{"compound": "amorphous InGaZnO4", "system": "O atom (neighbours Zn at 1.88 Å (which has 4 O), Zn at 1.98 Å (3 O), Zn at 2.04 Å (4 O), In at 2.49 Å (6 O); 2.61 Å from the defect) at an O vacancy holding one H (charge +1; as H on metal; the missing O was bonded to 1 In and 3 Zn; nearest metals Zn at 1.8 Å, Zn at 2.0 Å, In at 2.2 Å, Zn at 2.6 Å and Ga at 3.3 Å)", "method": "r2SCAN", "remark": "such values missed their lab check; a learned potential made the glass", "NQCC C_Q for ¹⁷O [MHz]": -1.77, "EFG tensor asymmetry": 0.43}
{"compound": "Hf(NEtMe)4 adsorbed on amorphous SiO2 with 4.1 OH per nm²", "system": "coverage 0.69 per nm², reacted: HfC12H33N4 (with H from the surface, on O)", "method": "r2SCAN+rVV10", "remark": "this method missed its lab check; one small patch, and a learned potential made the glass; the surface is metastable, as it has a lower form; other products may be lower", "reactive adsorption energy relative to the gas-phase molecule (negative = exothermic) [eV]": -2.69}